Li2ZnGeBr6 (P1)
functional: r²SCAN+rVV10
electron mass (at 7° from [111]): 0.42 m_e
electron mass (at 19° from [01−1]): 2.1 m_e
electron mass (at 10° from [10−1]): 3.6 m_e